GLLB-SC gives Ge₂SeTe in R3̄m, No. 166 a calculated minimum direct band gap of 0.410 eV.

SevenNet-l3i5 (machine-learned potential) gives BiGaO2Te in I4mm a ΔHf of -0.9 eV/atom.

r2SCAN gives wurtzite aluminum antimonide (-2.25% uniaxial strain along [0001]) an a-axis length of 4.377 Å, a c-axis lattice parameter of 7.022 Å, a mass density of 4.239 g cm⁻³, an average nearest-neighbor distance ⟨dNN⟩ of 2.654 Å, a shortest center-to-vertex distance in the Sb coordination polyhedron of 2.654 Å and a longest Sb–X distance (X = first-shell neighbor) of 2.669 Å. Experimentally, unstrained AlSb (sphalerite, F-43m) has a density of 4.218 g/cm³.

PBEsol predicts that TaMoIrCo₅ in Amm2, No. 38 (+3% biaxial strain in the (001) plane) has a density of states N(E) averaged over approximately EF ± 0.2 eV of 0.900 states/eV per atom, a spin polarization ratio near the Fermi energy of 3.20 % and a largest local spin magnetic moment μ_spin of 0.759 Bohr magnetons.

PBE gives monoclinic tungsten trioxide in P2₁/c, No. 14 (-2.4% uniaxial strain along [100], other dimensions held) (remark: doubtful) a harmonic average of the effective mass of holes over crystal directions of 2.333 mₑ.

PET-OMAD-S (machine-learned potential) predicts that Hg₂PbSnS₄ in Cmmm, No. 65 has a ΔHf of -0.3 eV/atom.

SevenNet-l3i5+D3(BJ) (machine-learned potential) predicts that Pb₃ZrTi₂O₉ in Pm, No. 6 (-0.8% biaxial strain in the (010) plane) has a cell volume per atom of 13 Å^3/atom.

HSE06@PBE gives CaMg₂Bi₂ in P3̄m1, No. 164 a calculated minimum direct band gap of 1.030 eV.

PBEsol predicts that Cs2AgSbCl6 double perovskite in Fm-3m (+1.5% biaxial strain in the (001) plane) has an E(ε) − E(0) of 1.787 meV per atom and a ⟨σ∥⟩ (tension positive) of 0.672 GPa.

LDA (VWN) predicts that lithium hexafluoroarsenate in R3̄, No. 148 has a calculated minimum direct band gap of 4.954 eV.

MACE-MPA-0 (machine-learned potential) predicts that TaMoO4 in P21/c has a lowest zone-center optical phonon frequency (negative if imaginary) of -53.51 cm^-1.

LDA predicts that Sn₅SiGe₆ in P3m1, No. 156 (-1% biaxial strain in the (11-20) plane) (remark: doubtful) has an E(ε) − E(0) of 1.985 meV per atom.

PET-OMAD-S (machine-learned potential) gives ZrGa2-type TiAl₂ (remark: without LO-TO splitting) a maximum zone-center phonon frequency (no LO-TO splitting) of 346 cm^-1.

r2SCAN+rVV10 predicts that MgGe₂PbO₅ in P3m1, No. 156 (remark: doubtful: it relaxed to a cell whose proportions differ from the given one's by over 8%) has a ΔHf of -1.2 eV/atom.

r2SCAN gives LiCuMnO₂ in Pnma, No. 62 a largest local spin magnetic moment μ_spin of 3.980 Bohr magnetons.

PBE gives silicon carbide in P3̄m1, No. 164 a mass density of 3.047 g cm⁻³, an average nearest-neighbor distance ⟨dNN⟩ of 1.770 Å, an a-axis length of 2.786 Å, a c-axis lattice parameter of 19.50 Å and a mean distance between the carbon site and the 4 closest atoms of 1.735 Å. Measurements on SiC (phase not stated) find a density of 3.21 g/cm³ (platelets).

BLYP+D3 gives MgGeSb₂ in Pna2₁, No. 33 a ΔHf of -0.2 eV/atom.

PBE gives a 2D slab of Al₂BN₃ (+1% biaxial strain in its plane) (remark: without LO-TO splitting) a maximum zone-center phonon frequency (no LO-TO splitting) of 1074 cm^-1.

MACE-MPA-0 (machine-learned potential) predicts that Ag2CoSn in Pm has a cell volume per atom of 17 Å^3/atom.

PBE+D3(BJ) predicts that AlB₃Sb₄ in Pmm2, No. 25 (at 1 GPa) has a calculated E_gap of 0.0 eV.

r2SCAN gives Th₂CeO₆ in Immm, No. 71 (+1.6% uniaxial strain along [001], other dimensions held) (remark: doubtful) a conduction-band effective mass of 6.96 mₑ.

vdW-DF-cx predicts that ZrNbCN in P4/mmm, No. 123 (-1.5% uniaxial strain along [001]) has a cell volume per atom of 11 Å^3/atom.

MACE-MPA-0 (machine-learned potential) gives NbTi₃O₈ in P6₃mc, No. 186 a ΔHf of -3.0 eV/atom.

optB88-vdW predicts that Re₂Se₃Te in P3̄m1, No. 164 has a density of states N(E) averaged over approximately EF ± 0.4 eV of 0.890 states/eV per atom.